crystal, space group, theory, result, experimental value
BaSc2F8, C2, r2SCAN+rVV10, density 3.94 g/cc; energy above the convex hull of competing phases 29 meV/atom; atomization energy per atom 5.89 eV/atom, -
pseudowollastonite-type SrGeO3, C2/c, r2SCAN meta-GGA, density 4.32 g/cc; energy above the convex hull of competing phases 5 meV/atom; atomization energy per atom 5.32 eV/atom, "SrGeO3 (triclinic, P-1): density = 4.47 g/cm³ (direct density measurement)"
Nb3W2Mo4, I4/mmm, r2SCAN meta-GGA, density 11.60 g/cc; energy above the convex hull of competing phases 10 meV/atom; atomization energy per atom 6.52 eV/atom; density of states at the Fermi level 0.50 per eV per atom, -
Fe4CoAlB2, I4/mcm, r2SCAN meta-GGA, density 6.78 g/cc; energy above the convex hull of competing phases 200 meV/atom; atomization energy per atom 5.04 eV/atom; density of states at the Fermi level 0.66 per eV per atom, -
MgHfN2, I41/amd, r2SCAN meta-GGA, density 8.59 g/cc; atomization energy per atom 6.09 eV/atom, -
BaSr3, Pm-3m, r2SCAN meta-GGA, density 2.76 g/cc; energy above the convex hull of competing phases 27 meV/atom; atomization energy per atom 1.85 eV/atom; density of states at the Fermi level 0.92 per eV per atom, -
Nb8Re, I4/mmm, r2SCAN meta-GGA, density 9.76 g/cc; energy above the convex hull of competing phases 11 meV/atom; atomization energy per atom 6.65 eV/atom; density of states at the Fermi level 1.14 per eV per atom, -
rubidium tetratitanate, C2/m, r2SCAN+U, density 4.00 g/cc; energy above the convex hull of competing phases -7 meV/atom, -
EuMg2Al2N4, Cm, r2SCAN+rVV10, density 4.73 g/cc; energy above the convex hull of competing phases 9 meV/atom; atomization energy per atom 4.95 eV/atom; density of states at the Fermi level 0.08 per eV per atom, -
MgCdO2, R-3m, r2SCAN+rVV10, density 6.33 g/cc; energy above the convex hull of competing phases 59 meV/atom; atomization energy per atom 4.32 eV/atom, -
Ba2MgAs2, Ibam, r2SCAN meta-GGA, density 4.64 g/cc; energy above the convex hull of competing phases -23 meV/atom; atomization energy per atom 3.57 eV/atom, -
Cu3VSe2S2, Cmm2, r2SCAN meta-GGA, density 4.68 g/cc; energy above the convex hull of competing phases -1 meV/atom; atomization energy per atom 4.06 eV/atom, -